Computed values

r²SCAN+rVV10 predicts that (0001)-oriented wurtzite Zn0.67Mg0.33O between short-circuited titanium-terminated TiN(111) electrodes (film thickness 8 cation layers, ordered zigzag chains of the minor cation, B1-TiN constrained to the film's in-plane lattice, one domain) (remark: not checked against measurements) has a lower principal epitaxial strain of the electrode on the film (tensile positive) of -6.1 % and an electrode ε1 (higher principal value, matched to film, tensile +) of -6.1 %.

transition-state theory on rev-vdW-DF2//r²SCAN+rVV10 gives the reaction O-H* + HfCl4 → O-HfCl3* + HCl at a full inhibitor layer of acetylacetone (enol) (bound by Hacac + OH* → C5H7O2* + H2O; 3.1 per nm²) on a-Ta2O5 with a surface OH coverage of 4.7 per nm² (at a gas pressure of 10 Pa, in a 1.27 nm² simulation cell) (remark: not checked against measurements; one patch of a glass that a learned potential made; the slab has a lower form; with estimated vibrations) a kB T² d ln k/dT for the reaction from the adsorbed state at 250 °C of 0.65 eV, a log10 of the surface reaction rate constant relative to the adsorbed state, k in s⁻¹, T = 250 °C of 6.9, a log10(k_rev/s⁻¹) at 250 °C of 5.7, an Arrhenius desorption energy E_des of the gaseous product, T = 250 °C of 0.34 eV, a decadic logarithm of the rate constant for release of the gaseous product from the surface in s⁻¹ at 250 °C of 12.2 and a log10 of the reaction probability per impingement at T = 250 °C of 0.0.

r²SCAN predicts that an O vacancy occupied by a single H atom in amorphous In-Ga-Zn-O (In:Ga:Zn = 5:1:3) (one H–Zn bond (1.66 Å) and one H–In bond (2.07 Å), first O neighbour of H at 2.56 Å, defect in the -1 charge state) (remark: a learned potential made the glass; this method's wavenumbers just missed their lab check) has a highest-frequency H vibrational mode (harmonic) of 1471 cm^-1 and a QB(H) of -0.49 e.

LAK on r²SCAN geometries gives a Ga atom (bonded to 4 O; 3.46 Å from the defect) at an O vacancy holding one H (charge +1; as H on metal; the missing O was bonded to 1 Ga and 2 Zn; nearest metals Zn at 1.8 Å, Zn at 2.6 Å, Ga at 3.5 Å, Zn at 3.6 Å and Zn at 3.6 Å) in amorphous InGaZnO4 (remark: such values missed their lab check; a learned potential made the glass; includes a lasting rearrangement of the glass) a C_Q(⁷¹Ga) of 8.0 MHz.

PBE0-D3(BJ)/SMD//B3LYP-D4 predicts that the aqueous oxidation of the Si-P bond of SiH2(OH)-PH2 (a cluster model of phosphorus-doped silicon) by peracetic acid (3 further explicit waters, etchant at 1 mol/L, multistep oxidation) (remark: this method missed its lab check; the change with temperature is unreliable; B3LYP-D4 and ωB97M-V disagree, so the saddle may be misplaced) has a log10 of the per-bond transition state theory rate in s⁻¹ at 80 °C in 1 M etchant of 0.5.

HSE06 on r²SCAN+rVV10 geometries predicts that an unsupported 8-cation-layer HfO2 (001) slab cleaved from the monoclinic P21/c phase (H2O coverage of 2 per 26 Å² on each side) (remark: not checked against measurements) has a ΔE vs. bulk m-phase (P21/c) and free H2O at 0 K of 6.0 meV per cation.

r²SCAN+rVV10 predicts that the reaction Zn(NMe2)* + F* + Ga(NMe2)3(g) → Zn(NMe2)2* + GaF(NMe2)2(g) at a top Zn atom (originally bonded to 5 F) on ZnF2(110) slab (1.65 nm² supercell) (remark: not checked against measurements; a state may be metastable) has a ΔE of ligand uptake of 0.29 eV.

r²SCAN+rVV10 gives the reaction In* + 3 F* + 3 HCOOH(g) → In vacancy + In(HCOO)3(g) + 3 HF(g) at a top In atom (originally bonded to 3 O and 3 F) on F-terminated bixbyite In2O3(111) (3.4 F nm⁻²) (1.78 nm² supercell) (remark: this method missed its lab check on which materials etch) a ΔE_overall per atom removed of 5.12 eV.

binary-encounter-Bethe (BEB) theory on Hartree-Fock orbitals with an ωB97M-V threshold predicts that gaseous NSi2H6 (name: disilylaminyl radical) has a total electron-impact ionization cross section at the peak of 9.73 Å².

r²SCAN+rVV10 predicts that H2O2 adsorbed on α-quartz SiO2(0001) with 9.7 × 10¹⁴ geminal silanols per cm² (coverage 0.70 × 10¹⁴ cm⁻², molecular state) has an E_def,surf of 0.27 eV, an adsorbate distortion energy of 0.01 eV, an interaction energy of adsorbate and substrate frozen in their adsorbed geometries of -0.91 eV, a nonlocal vdW term of the adsorption energy of -0.13 eV, a change in zero-point energy upon adsorption of 0.06 eV and an ω_max of the adsorbate (harmonic) of 3750 cm^-1.

scalar-relativistic Hartree-Fock predicts that an isolated neutral Ni–Se atom pair (lowest-energy electronic solution found, vs. two non-interacting atoms) (remark: not checked against measurements) has a V(r = 0.25 Å) of 9767.5 eV, a V(r = 0.3 Å) of 6434.2 eV, a V(r = 0.35 Å) of 4287.9 eV, a V(r = 0.4 Å) of 2912.7 eV, a V(r = 0.45 Å) of 2058.2 eV and a V(r = 0.5 Å) of 1507.4 eV.

r²SCAN+rVV10 gives one H2 molecule in fluorinated silicate glass (SiOF) containing 7 at.% F (Si36F8O68 cell) (guest in the most stable position of one cell, its centre 3.13 Å from the nearest atom of the empty glass, nearest guest–host pair H–O at 2.97 Å) (remark: not checked against measurements; the glass is a bond-switching model) an E(host + dissolved gas) − E(host) − E(free gas) of -0.12 eV and a zero-point correction to the dissolution energy of 0.05 eV.